First-principles data

Zr2Mo2C3N (R-3m)
functional: PBEsol+DMFT
largest long-lived d-shell local moment in the paramagnetic state: 0.181 μB
largest unscreened (instantaneous) d-shell local moment: 1.773 μB
quasiparticle mass renormalisation: 1.145

cobalt hafnium silicide (Co₂HfSi₂) (I4/mmm), uniaxially strained by +2% along [110]
functional: MVS
D(E) averaged from about 0.2 eV below to about 0.2 eV above E_F: 0.594 states/eV per atom

PtNi₈CuSn₂ intermetallic (P3m1)
functional: RPA@r2SCAN
ΔH_f: -0.07 eV per atom

uranium palladium carbide (U₂PdC₂) (I4/mmm)
functional: MACE-MPA-0 (machine-learned potential)
bulk elastic modulus: 154 GPa

Hg2GeSe4 (I-42m)
functional: GW (G0W0 from r2SCAN)
photon energy at which the absorption coefficient reaches 10 μm⁻¹: 2.474 eV
optical reflectance for 589 nm light: 27.20 %
n(589 nm): 3.154
extinction coefficient at 589 nm: 0.274
n(193 nm): 2.000
extinction coefficient at 193 nm: 1.637

MnSn6 (Cmcm), at 1 GPa
functional: r2SCAN
volume: 25.0 Å³/atom

Pt5Al6 (Immm)
functional: MS1
remark: doubtful: the average over energy may be far from the value at the Fermi level itself, and can even change the other way
D(E) averaged from about 0.4 eV below to about 0.4 eV above E_F: 0.307 states/eV per atom

strontium nickel bromide (SrNiBr₆) (R3̄)
functional: PBEsol
remark: doubtful
orientationally averaged effective hole mass (harmonic average): 1.834 m_e

strontium calcium titanium oxide (SrCa₃Ti₄O₁₂) (Amm2)
functional: LDA
calculated direct band gap: 2.066 eV

CaCoSn intermetallic (P4/nmm)
functional: PBEsol
ΔH_f: -0.35 eV per atom

CoCu₅Al intermetallic (I4mm)
functional: PBEsol
magnetization M: 0.22 Bohr magnetons per atom

HgLiPS₄ (I4̄)
functional: r2SCAN+rVV10
calculated direct band gap: 2.888 eV